Simulation summary

1. SrAgAl2Si in Imm2: HISS+SOC theoretical bandgap energy 0.0 eV